DFT results

Crystal, Symmetry, Method, Logarithmic volume derivative of the magnetic moment, Bulk modulus [GPa]
Ba3SrIr, Cc, r2SCAN+rVV10, -1.00, 11.2
strontium silver ruthenium oxide Sr2Ag2RuO6, C2/m, r²SCAN, -0.50, 51.5
Y-Mg-Co compound YMg3Co, P21/m, r²SCAN, 2.37, 44.3
strontium aluminum vanadium oxide Sr3Al2VO9, P-3m1, r²SCAN, -0.05, 181
scandium aluminum boride Sc3Al2B2, Cmmm, r²SCAN, 3.73, 108
CePdHg, P-62m, r²SCAN, 0.75, 81.6
Co-Al compound Co5Al, P-62m, r²SCAN, 0.66, 199
La-Co compound LaCo3, R-3m, r²SCAN, 0.85, 88.1